Simulation summary

## non-crystalline In-Zn oxide of metal composition In:Zn = 1:1, Zn atom (bonded to 4 O; 3.77 Å from the defect) at an O vacancy holding one H (charge +1; as H on metal; the missing O was bonded to 1 In and 3 Zn; nearest metals Zn at 1.9 Å, In at 1.9 Å, Zn at 2.1 Å, Zn at 2.6 Å and Zn at 3.3 Å)
DFT-r2SCAN results
remark: such values missed their lab check; a learned potential made the glass
quadrupole coupling C_Q of ⁶⁷Zn: -17.1 MHz
field-gradient asymmetry η: 0.79

## amorphous In-Ga-Zn oxide (In:Ga:Zn = 1:1:4), Zn atom (bonded to 4 O; 2.43 Å from the defect) at an O vacancy holding one H (charge -1; as H on metal; the missing O was bonded to 1 In, 1 Ga and 2 Zn; nearest metals Zn at 1.6 Å, In at 1.6 Å, Zn at 2.1 Å, Zn at 2.4 Å and Ga at 2.9 Å)
LAK on r2SCAN geometries results
remark: such values missed their lab check; a learned potential made the glass; it may ionize in a larger cell; metals trap two of the electrons, and in HSE06 such forms are almost never as stable as charge +1
quadrupole coupling C_Q of ⁶⁷Zn: 32.2 MHz

## a-InGaZnO4 obtained at a quenching rate of 3 K ps⁻¹, Zn atom (bonded to 5 O at 1.97 to 2.12 Å), defect-free, quenched sample 1
DFT-r2SCAN results
remark: such values missed their lab check; a learned potential made the glass
quadrupole coupling C_Q of ⁶⁷Zn: 18.6 MHz
field-gradient asymmetry η: 0.84

## amorphous indium gallium zinc oxide with an atomic ratio of In:Ga:Zn = 5:1:6, Zn atom (bonded to 4 O; 3.35 Å from the defect) at an O vacancy holding one H (charge +1; as H on metal; the missing O was bonded to 1 In, 1 Ga and 1 Zn; nearest metals Zn at 1.8 Å, Ga at 2.0 Å, In at 2.7 Å, Zn at 3.3 Å and Zn at 3.4 Å)
LAK on r2SCAN geometries results
remark: such values missed their lab check; a learned potential made the glass
quadrupole coupling C_Q of ⁶⁷Zn: 23.3 MHz

## amorphous indium gallium zinc oxide with an atomic ratio of In:Ga:Zn = 3:1:1, Zn atom (bonded to 4 O; 2.60 Å from the defect) at interstitial H (charge +1; as a hydroxyl; nearest metals In at 2.5 Å, Zn at 2.6 Å, In at 2.8 Å, In at 2.8 Å and Zn at 2.8 Å)
LAK on r2SCAN geometries results
remark: such values missed their lab check; a learned potential made the glass; includes a lasting rearrangement of the glass
quadrupole coupling C_Q of ⁶⁷Zn: 23.9 MHz

## amorphous indium gallium zinc oxide with an atomic ratio of In:Ga:Zn = 1:3:2, Zn atom (neighbours O at 1.96, 1.97 and 1.98 Å; H at 1.69 Å; nearest metal Ga at 3.27 Å; 1.69 Å from the defect) at interstitial H (charge -1; as H on metal; nearest metals Zn at 1.7 Å, Zn at 2.1 Å, Ga at 2.5 Å, In at 3.2 Å and Zn at 3.4 Å)
DFT-r2SCAN results
remark: such values missed their lab check; a learned potential made the glass; usually not the lowest form at this charge
quadrupole coupling C_Q of ⁶⁷Zn: 6.1 MHz
field-gradient asymmetry η: 0.73

## amorphous indium gallium zinc oxide with an atomic ratio of In:Ga:Zn = 2:1:2, Zn atom (bonded to 5 O; 3.80 Å from the defect) at interstitial H (charge -1; as H on metal; nearest metals Zn at 1.8 Å, In at 1.8 Å, Zn at 3.0 Å, Ga at 3.0 Å and In at 3.0 Å)
DFT-r2SCAN results
remark: such values missed their lab check; a learned potential made the glass; usually not the lowest form at this charge; includes a lasting rearrangement of the glass
quadrupole coupling C_Q of ⁶⁷Zn: 10.3 MHz
field-gradient asymmetry η: 0.39

## non-crystalline Ga-Zn oxide of metal composition Ga:Zn = 1:5, Zn atom (bonded to 4 O; 3.59 Å from the defect) at an O vacancy (charge +2; the missing O was bonded to 1 Ga and 3 Zn; nearest metals Zn at 2.1 Å, Zn at 2.2 Å, Zn at 2.3 Å, Ga at 2.4 Å and Zn at 3.5 Å)
LAK on r2SCAN geometries results
remark: such values missed their lab check; a learned potential made the glass; includes a lasting rearrangement of the glass; the sign means little, as η is near 1
quadrupole coupling C_Q of ⁶⁷Zn: -23.6 MHz

## amorphous In-Zn oxide (In:Zn = 1:5), Zn atom (bonded to 4 O; 3.61 Å from the defect) at an O vacancy (charge +2; the missing O was bonded to 4 Zn; nearest metals Zn at 1.7 Å, Zn at 2.1 Å, Zn at 2.9 Å, Zn at 2.9 Å and Zn at 3.0 Å)
LAK on r2SCAN geometries results
remark: such values missed their lab check; a learned potential made the glass; the sign means little, as η is near 1
quadrupole coupling C_Q of ⁶⁷Zn: 24.5 MHz

## non-crystalline In-Zn oxide of metal composition In:Zn = 1:3, Zn atom (bonded to 4 O; 3.70 Å from the defect) at an O vacancy holding one H (charge -1; as H on metal; the missing O was bonded to 1 In and 3 Zn; nearest metals Zn at 1.5 Å, Zn at 1.8 Å, In at 2.0 Å, Zn at 2.5 Å and Zn at 3.1 Å)
LAK on r2SCAN geometries results
remark: such values missed their lab check; a learned potential made the glass; it may ionize in a larger cell; metals trap two of the electrons, and in HSE06 such forms are almost never as stable as charge +1
quadrupole coupling C_Q of ⁶⁷Zn: 22.4 MHz

## amorphous indium gallium zinc oxide with an atomic ratio of In:Ga:Zn = 4:2:3, Zn atom (bonded to 4 O at 1.93 to 2.00 Å), defect-free, quenched sample 6
LAK on r2SCAN geometries results
remark: such values missed their lab check; a learned potential made the glass
quadrupole coupling C_Q of ⁶⁷Zn: 14.3 MHz

## amorphous indium gallium zinc oxide with an atomic ratio of In:Ga:Zn = 1:1:2, Zn atom (bonded to 4 O; 2.59 Å from the defect) at interstitial H (charge +1; as a hydroxyl; nearest metals Ga at 2.4 Å, Zn at 2.5 Å, Zn at 2.6 Å, Zn at 2.8 Å and Ga at 2.9 Å)
HSE06 on r2SCAN geometries results
remark: such values missed their lab check; a learned potential made the glass
quadrupole coupling C_Q of ⁶⁷Zn: -18.8 MHz

## non-crystalline Ga-Zn oxide of metal composition Ga:Zn = 1:2, Zn atom (bonded to 4 O; 2.44 Å from the defect) at interstitial H (charge -1; as a hydroxyl; nearest metals Ga at 2.3 Å, Zn at 2.3 Å, Zn at 2.4 Å, Zn at 2.6 Å and Zn at 2.7 Å)
DFT-r2SCAN results
remark: such values missed their lab check; a learned potential made the glass; metals trap two of the electrons, and in HSE06 such forms are almost never as stable as charge +1; includes a lasting rearrangement of the glass; the sign means little, as η is near 1
quadrupole coupling C_Q of ⁶⁷Zn: -27.2 MHz
field-gradient asymmetry η: 0.91

## amorphous indium gallium zinc oxide with an atomic ratio of In:Ga:Zn = 2:1:1, Zn atom (bonded to 4 O; 3.01 Å from the defect) at interstitial H (charge +1; as a hydroxyl; nearest metals Ga at 2.4 Å, In at 2.5 Å, Zn at 2.6 Å, In at 2.6 Å and Zn at 3.0 Å)
HSE06 on r2SCAN geometries results
remark: such values missed their lab check; a learned potential made the glass
quadrupole coupling C_Q of ⁶⁷Zn: -15.4 MHz

## amorphous In-Ga-Zn oxide (In:Ga:Zn = 4:1:1), Zn atom (bonded to 4 O; 2.87 Å from the defect) at an O vacancy holding two H (charge 0; as two H on metals; the missing O was bonded to 3 In and 1 Zn; nearest metals In at 2.1 Å, In at 2.1 Å, In at 2.1 Å, In at 3.3 Å and In at 3.8 Å)
DFT-r2SCAN results
remark: such values missed their lab check; a learned potential made the glass; includes a lasting rearrangement of the glass
quadrupole coupling C_Q of ⁶⁷Zn: -23.8 MHz
field-gradient asymmetry η: 0.45

## amorphous indium gallium zinc oxide with an atomic ratio of In:Ga:Zn = 1:2:1, Zn atom (bonded to 4 O; 2.46 Å from the defect) at interstitial H (charge -1; as a hydroxyl; nearest metals Zn at 2.5 Å, Zn at 2.5 Å, Zn at 2.5 Å, Ga at 3.2 Å and Ga at 3.2 Å)
HSE06 on r2SCAN geometries results
remark: such values missed their lab check; a learned potential made the glass; metals trap two of the electrons, and in HSE06 such forms are almost never as stable as charge +1; includes a lasting rearrangement of the glass
quadrupole coupling C_Q of ⁶⁷Zn: 26.2 MHz

## non-crystalline In-Zn oxide of metal composition In:Zn = 1:2, Zn atom (bonded to 4 O at 1.90 to 2.05 Å), defect-free, quenched sample 1
r2SCAN with semicore states results
remark: such values missed their lab check; a learned potential made the glass
quadrupole coupling C_Q of ⁶⁷Zn: -27.7 MHz

## amorphous In-Ga-Zn oxide (In:Ga:Zn = 1:3:6), Zn atom (bonded to 4 O; 2.79 Å from the defect) at an O vacancy holding one H (charge -1; as H on metal; the missing O was bonded to 1 In and 2 Zn; nearest metals Zn at 1.8 Å, In at 2.1 Å, Zn at 2.8 Å, Zn at 2.8 Å and Zn at 3.0 Å)
LAK on r2SCAN geometries results
remark: such values missed their lab check; a learned potential made the glass; it may ionize in a larger cell; metals trap two of the electrons, and in HSE06 such forms are almost never as stable as charge +1
quadrupole coupling C_Q of ⁶⁷Zn: 17.6 MHz

## amorphous indium gallium zinc oxide with an atomic ratio of In:Ga:Zn = 3:1:2, Zn atom (bonded to 4 O; 2.45 Å from the defect) at interstitial H (charge -1; as a hydroxyl; nearest metals Zn at 2.4 Å, Zn at 2.4 Å, Zn at 2.6 Å, In at 2.6 Å and In at 2.7 Å)
DFT-r2SCAN results
remark: such values missed their lab check; a learned potential made the glass; it may ionize in a larger cell; metals trap two of the electrons, and in HSE06 such forms are almost never as stable as charge +1; the sign means little, as η is near 1
quadrupole coupling C_Q of ⁶⁷Zn: 22.3 MHz
field-gradient asymmetry η: 0.90

## amorphous indium gallium zinc oxide with an atomic ratio of In:Ga:Zn = 2:3:1, Zn atom (bonded to 4 O; 2.85 Å from the defect) at interstitial H (charge -1; as H on metal; nearest metals In at 1.8 Å, Ga at 1.8 Å, Zn at 2.8 Å, Ga at 3.0 Å and In at 3.1 Å)
LAK on r2SCAN geometries results
remark: such values missed their lab check; a learned potential made the glass; usually not the lowest form at this charge
quadrupole coupling C_Q of ⁶⁷Zn: -27.4 MHz

## non-crystalline Ga-Zn oxide of metal composition Ga:Zn = 1:1, Zn atom (bonded to 4 O; 3.66 Å from the defect) at an O vacancy (charge +2; the missing O was bonded to 2 Ga and 1 Zn; nearest metals Zn at 2.7 Å, Ga at 2.7 Å, Ga at 3.1 Å, Zn at 3.7 Å and Ga at 3.8 Å)
LAK on r2SCAN geometries results
remark: such values missed their lab check; a learned potential made the glass
quadrupole coupling C_Q of ⁶⁷Zn: -12.4 MHz